Simulation summary

Within RPBE, a coherently strained Pt film on bare cubic TaN(100) (remark: the same calculation in r2SCAN+rVV10 missed its lab check on wetting; depends on the slab's thickness, as the crystal is unstable; a layer relaxed to another structure in this method; includes a change of the substrate itself; a soft, vacancy-free slab, unlike the real crystal) is found to have an energy per atom to add monolayer 2 from the unstrained bulk metal of 0.44 eV.
The reaction Zr* + 4 F* + 4 iPrOH(g) → Zr vacancy + Zr(OiPr)4(g) + 4 HF(g) at a top Zr atom (originally bonded to 6 F; already out on the surface, 6.4 Å from its lattice site) on ZrO₂(1̄11) (monoclinic, fluorinated surface, 18.0 F/nm²) (after surface restructuring, in a cell of 1.33 nm²) was studied in r2SCAN+rVV10 (remark: this method missed its lab check on which materials etch; the surface has many rebuilt forms, and lower ones may exist; the surface is metastable, as it has a lower form), where its overall reaction energy per atom removed equals 4.37 eV.
The (V_Y + Al_Y) complex in cubic Y₂O₃ (charge -3, on the Y site with 6 O at 2.28 Å and the Y site with 6 O at 2.25 to 2.33 Å, atom: Al with 4 O at 1.77 to 1.87 Å, part of the defect) was studied in DFT (r2SCAN), where its Bader charge of Al (ground state) equals 2.47 e.
Within PBEsol + Landauer transport, Ru at the Σ17 (410)[001] symmetric tilt grain boundary in fcc Cu (solute in place of Cu, solute density per area 1.26 nm⁻²) (remark: the same calculation in r2SCAN missed its lab check on pure metals' clean boundaries; what a magnetic solute adds depends strongly on the functional; the functionals differ on the solute's moment; may not be converged; its magnetic state is unsure) is found to have a specific resistance of one spin channel alone (spin up) of 0.605 fΩ m² and a specific resistance of one spin channel alone (spin down) of 0.605 fΩ m².
O interstitial in amorphous In-Zn-O (In:Zn = 2:1) (where, in charge state 0, a peroxide bond joins an O with 2.21 and 2.37 Å bonds to In and an O with 2.18 and 2.18 Å bonds to In, EF at the conduction band bottom, referenced to half the energy of O₂) was studied in hybrid DFT (HSE06) (remark: a learned potential made the glass; not checked against measurements, and a related check on crystals missed; a single hole may be bound too weakly; one site in one model; includes a lasting rearrangement of the glass), where its formation energy (charge -1) equals 0.86 eV.
Within DFT (r2SCAN), Al on Si's site next to a vacancy of O in Si2N2O (space group Cmc21) (in its lowest form at each charge) (remark: not checked against measurements) is found to have a lowest principal value of the elastic dipole (positive if it expands the crystal) (charge -1, Fermi level at the valence band top) of -4.3 eV, a middle principal value of the elastic dipole (positive if it expands the crystal) (charge -1, Fermi level at the valence band top) of 2.9 eV and a highest principal value of the elastic dipole (positive if it expands the crystal) (charge -1, Fermi level at the valence band top) of 5.9 eV.
Within hybrid DFT (HSE06), Au_Ti in rutile (TiO₂) (spin moment 1 μB at q = 0, 0 μB at q = -1, metastable structure at q = 0 and -1) (remark: one charge is never the lowest (negative U); depends on the cell's size; a lower state was found) is found to have a transition level above valence band (0/-1) of 1.66 eV and a transition level below conduction band (0/-1) of 1.76 eV.
An O atom (bonded to 1 Ga and 3 Zn; to 3 Zn without the defect; 3.78 Å from the defect) at interstitial H (charge -1; as a hydroxyl; nearest metals Zn at 2.4 Å, Zn at 2.5 Å, Zn at 2.6 Å, Zn at 2.6 Å and Zn at 2.8 Å) in amorphous Ga-Zn-O with Ga:Zn = 1:5 was studied in HSE06 on r2SCAN geometries (remark: such values missed their lab check; a learned potential made the glass; it may ionize in a larger cell; metals trap two of the electrons, and in HSE06 such forms are almost never as stable as charge +1; includes a lasting rearrangement of the glass), where its quadrupole coupling C_Q of ¹⁷O equals -2.67 MHz.
The etch step (*Si)2(*SiF)SiF + F(g) → (*Si)2SiF2 + *SiF• (F• breaking the Si-Si dimer bond) on Si(100)-(2×1), with one F on each dimer atom (1.18 nm² cell) was studied in r2SCAN+rVV10 (remark: this method missed its lab check on barriers; no saddle was found; semilocal DFT tends to lower or remove radicals' barriers), where its activation barrier (from the start of the path) equals 0.00 eV.
F-43m AlP containing 7.6×10²⁰ cm⁻³ of Te_P defects (3.12% of P sites) (periodic dopants in charge state q = 0, undoped lattice parameters from r2SCAN) was studied in DFT (r2SCAN) (remark: not checked against measurements), where its mean linear lattice strain if the cell were freed equals 0.292 %, its linear lattice strain per dopant density equals 3.83 Å³ and its calculated change in the band gap from the dopants' lattice strain alone equals 0.016 eV.
the silicon nitride wet-etch step in which aqueous HF with HCl breaks the Si-N bond of the model cluster Si(NHSiH₃)₂(NH₂)-NHSiH₃ (microsolvated by 3 additional H2O, c(preassociated etchant) = 1 mol/L, associative path) was studied in ωB97M-V/SMD//B3LYP-D4 (remark: this method missed its lab check; ωB97M-V's Si-N barriers are far below those from measured etch rates), where its gas-phase electronic part of the Gibbs energy barrier at 25 °C equals 41.2 kJ/mol, its continuum solvation part of the Gibbs energy barrier at 25 °C equals -1.1 kJ/mol, its zero-point part of the Gibbs energy barrier at 25 °C equals -10.2 kJ/mol, its thermal enthalpy part of the Gibbs energy barrier at 25 °C equals 2.9 kJ/mol and its entropic (-TΔS) part of the Gibbs energy barrier at 25 °C equals -7.2 kJ/mol.
Within hybrid DFT (HSE06), the (Be_Al + Be_Al) complex in 2H-AlN (charge -1, spin 1/2, about Cs symmetry, nucleus: N with 1 Be at 1.73 Å and 3 Al at 1.88 to 1.90 Å, 3.29 Å from the atom with the most spin, mean of 2 alike) is found to have an isotropic ¹⁴N hyperfine coupling a of 2.11 MHz, an axial ¹⁴N hyperfine coupling b (A∥ = a + 2b) of 1.10 MHz, a quadrupole coupling eQVzz/h of ¹⁴N of -0.36 MHz, a field-gradient asymmetry η of 0.77, a net spin on the atom (in its Voronoi cell) of 0.018 electrons and a net s spin on the atom (in its PAW sphere) of 0.001 electrons.